crystal	symmetry	system	theory	remark	result
adsorbed atomic Ca on the Si-terminated surface of (0001)-oriented R-3m CaSi2	-	non-reconstructed surface, lowest-γ termination	DFT (r2SCAN)	not checked against measurements; this ideal face wouldn't be stable in equilibrium	effective formation energy (stoichiometric bulk reference, 300 °C) 0.03 eV
Al3Ta	I4/mmm, tetragonal	interstitial Ta (Ta_i), tetragonal D0_22-ordered, space group I4/mmm (No. 139)	RPBE	not checked against measurements; its lowest form is Ta on Al's site plus Al interstitial	effective defect formation energy in the stoichiometric compound at 300 °C 4.98 eV; association energy for Ta on Al's site and Al interstitial (positive = bound) 0.11 eV
single Zr adatom on the Si-terminated (021) surface of C49-ZrSi2	-	topmost atoms moved to the most favorable positions found, as-cut periodicity retained	RPBE	not checked against measurements; uses lower magnetic states in which it wasn't relaxed	effective formation energy (stoichiometric bulk reference, 300 °C) 1.88 eV
the Cu vacancy on Al-terminated θ-CuAl2(001)	-	ideal cut, lowest-energy termination	RPBE	not checked against measurements; its lowest form is Al vacancy plus Al on Cu's site	effective formation energy (stoichiometric bulk reference, 300 °C) 0.74 eV